First-principles data

Crystal	Space group	Theory	Energy above the convex hull [meV atom⁻¹]	ρ_calc [g/cm^3]	Formation energy per atom including spin-orbit coupling [eV/atom]
Bi1 Co1 O3	Pnma, orthorhombic	r²SCAN+U	102	8.90	-1.112